DFT results

In4Se3S, neutral In vacancy (site 8 of 8) in a sheet, 32-atom cell
functional: PBEsol+D3
remark: doubtful
electron affinity: 5.64 eV

tetragonal BaZnSe<sub>2</sub> (P4<sub>2</sub>/m), (101) facet, d<sub>slab</sub> = 4.3 Å
functional: r2SCAN meta-GGA
electron affinity: 2.65 eV

orthorhombic SrPb<sub>2</sub>F<sub>6</sub> (Immm), (001) facet, d<sub>slab</sub> = 12.4 Å
functional: r2SCAN meta-GGA
electron affinity: 1.86 eV

monoclinic Ga<sub>2</sub>AlAsSe<sub>3</sub> (Cm), (010) facet, d<sub>slab</sub> = 7.7 Å
functional: HSE12
remark: doubtful: the cells may differ in a second way, such as a distortion that only some of them made, so their differences needn't come from the stated change
electron affinity: 3.82 eV